Computed values

O2 adsorbed on Ru(0001) precovered with 2.9 tmm per nm², 1.02 nm² cell, tmm: trimethylenemethane / RPBE//rev-vdW-DF2 (remark: the same calculation in rev-vdW-DF2 missed its lab check on clean surfaces; an adsorbed state may be short-lived) / ΔE_ads (negative for stable adsorption): -1.03 eV
Ga-doped Ge (Fd-3m, 8.1×10²⁰ cm⁻³, 1.85 at.% substitutional Ga), regular array of uncharged dopant atoms, r2SCAN-optimized cell of the undoped host, site point group -43m / r2SCAN meta-GGA (remark: not checked against measurements) / average Ga nearest-neighbor distance: 2.428 angstrom / Ga offset from the regular lattice position: 0.00 angstrom / mean undoped-host bond length at the substitution site: 2.458 angstrom
gas-phase reaction Hf(NMe2)3(OMe) → Hf(NMe2)3 + OMe / CCSD(T)//PBE0-D3(BJ) (remark: not checked against measurements) / ΔH_diss(298 K) of the bond: 512.8 kJ mol⁻¹
Al₂SiO₅ with an amorphous structure, reaction Si-O + NH3 → Si-NH2 + H-O of one molecule with one Si-O bond, attack at Si 4-fold coordinated by O, leaving O linked to 1 Si and 1 Al with a 156° bond angle, one 1.6 Å bond chosen for low product energy / r2SCAN+rVV10 (remark: not checked against measurements; a learned potential made the glass; other bonds change too; the search is unsure in glasses with a metal) / reactant complex energy with respect to the isolated molecule and the empty glass: -1.32 eV
HfO₂ (hafnium oxide) in #29, defect pair of N incorporated on the O sublattice and a H interstitial, charge -2, at a 4-fold site of O, C1 symmetry, local vibrational mode: the highest of 3 / r2SCAN meta-GGA / H→D isotope shift of the defect's harmonic vibrational frequency: -442.7 cm-1 / harmonic H/D frequency ratio with the defect's H replaced by D: 1.399
amorphous Si₃N₄ surface terminated with 4.3 NH₂ and 4.3 NH per nm², etch step (*N)2(*NH)Si(NH2) + HF(g) → (*N)2(*NH)SiF + NH3(g) (HF replacing NH2), scission of the 1.71 Å bond at the Si with starting Si-N bonds of 1.71, 1.71, 1.81 and 1.85 Å, in-plane cell area 1.16 nm² / r2SCAN+rVV10 (remark: not checked against measurements; its edge-sharing tetrahedra may be unusually reactive; one patch of a glass that a learned potential made; one site of one small amorphous model; other bonds change too; the surface is metastable, as it has a lower form) / energy of the separated products relative to the separated reactants: -0.92 eV / energy change on forming the adsorbed products from the separated reactants: -1.50 eV / desorption energy E_des of the volatile product: 0.58 eV
bcc Mo(001) / Al-terminated CsCl-type RuAl(001) junction, bottom-to-top order, ≤2.8% strain, close-packed directions aligned / r2SCAN meta-GGA (remark: this method missed its lab check; an idealized interface; it has moments that may be an artifact) / work of adhesion between the lower Mo and the upper RuAl: 4.12 J/m^2
reaction of H₃O⁺(aq) with the SiO₂ model cluster Si(OSiH₃)(OH)₂-OSiH₃ that hydrolyzes the Si–O bond, with 3 extra explicit water molecules and 1 M etchant, via an associative route / r2SCAN-D4/SMD//B3LYP-D4 (remark: this method missed its lab check; probably too high, as the hydronium must stay beside the bond) / Gibbs free energy of association of the separated reactants into the reactant complex at 25 °C: 26.4 kJ mol⁻¹ / free energy of the Si–O bond-forming transition state TS1 relative to the isolated reactants at 25 °C: 80.6 kJ mol⁻¹ / free energy of intermediate 1 (adduct) at 25 °C with respect to the separated reactants: 78.0 kJ mol⁻¹ / Gibbs energy ΔG of transition state 2 (transfer of hydrogen) relative to the infinitely separated reactants at 25 °C: 82.5 kJ mol⁻¹ / Gibbs free energy change from the separated reactants to the second intermediate, an adduct, at 25 °C: 78.5 kJ mol⁻¹ / relative Gibbs energy of TS3 (Si-O scission and H transfer, 25 °C, separated reactants = 0): 79.9 kJ mol⁻¹
otherwise hydrogen-terminated 4H-SiC(0001̄) surface with steps one bilayer high, reaction C3H8(g) → CH(CH3)2* + H* (dissociative adsorption) at two neighbouring atoms of a step's edge (bare Si and bare Si), 2.62 nm² surface cell / r2SCAN+rVV10 (remark: this method missed its lab check on barriers; a spin crossing wasn't calculated) / reverse barrier: 3.12 eV
WC (tungsten carbide) in #187, free-standing [101̄0] nanowire (d = 0.46 nm), 8 atoms per unit cell, composition W₄C₄, T = 300 K, transport along the wire axis / PBEsol + non-self-consistent spin-orbit coupling on rescaled r2SCAN geometries (remark: not checked against measurements; partly reconstructed from the ideal cut; gapped, so only thermal carriers conduct and the value is very unsure) / ballistic Landauer conductance: 0.0012 G₀ / Sharvin conductance per unit area: 0.0006 ×10¹⁵ S/m² / ballistic G/A as a fraction of the bulk value: 0.0019 / conductivity relative to bulk at the same constant relaxation time: 0.0005
ZnInGaO₄ (indium gallium zinc oxide) in #160, Li incorporated on the Ga sublattice / r2SCAN with HSE06 band edges + a polaron self-interaction correction / ZPL (e⁻ capture at q = -1): 1.23 eV / relaxation energy for electron capture in charge state -1: 0.90 eV / ⟨ħω⟩ (e⁻ capture, initial q = -1): 48 meV / lower bound on the HR factor for electron capture at charge -1: 18.8 / classical energy barrier to non-radiative electron capture by the defect in charge state -1: 0.03 eV
rutile GeO2 in P42/mnm, Cu on Ge's site, charge -1, spin 1, about D2h symmetry, nucleus: Cu with 6 O at 1.94 to 1.96 Å, part of the defect and with the most spin / DD-PBE0 on HSE06 geometries (remark: transition-metal guests' couplings missed their lab check; much of the isotropic part may be the PAW potential's error; the orbital term is left out, and may be large) / isotropic ⁶³Cu HFCC: -274 MHz
cleavage of hydrogen from surface-bound AlH₂(CH₃O), with AlH(CH₃O) and H both staying adsorbed, on Al₃Ta(110) terminated by aluminum / rev-vdW-DF2 / TS Al···H distance (bond cleavage): 2.62 angstrom / ν‡ (magnitude of the imaginary frequency, fixed slab): 387 cm-1 / net Bader charge of the adsorbate at the transition state: -0.99 e / zero-point energy contribution to the forward activation barrier: -0.06 eV
a free-standing (11-20) film of 6 cation layers cut from α (corundum, R-3c) Al2O3, indexed on a 4.8 × 4.8 × 13.0 Å cell, with 2 NH3 taken up on each face per 36 Å² cell / r2SCAN+rVV10 (remark: not checked against measurements) / average bond length d_avg of surface O coordinated to 4 metal atoms: 1.95 angstrom / Bader partial charge averaged over surface oxygen atoms bridging 4 cations: -1.68 e
diamond cubic silicon, Te-vacancy complex, M_tot = 2 μ_B at q = 0, M_tot = 1 μ_B at q = -1 / HSE06 hybrid DFT (remark: the spin is unsure) / E(0/-) - E_VBM: 0.94 eV / E_CBM - E(0/-): 0.20 eV
Si dangling bond (backed by two Si and one O) with added OH near the interface of HfO2 on Si(001), d = 0.5 Å into Si, interface 1: upper Si(001)/HfO₂ / HISS (remark: one site in one model; shallow levels aren't counted; a lower structure may be missing) / charge state stable for all Fermi levels in the Si band gap: 0.00 e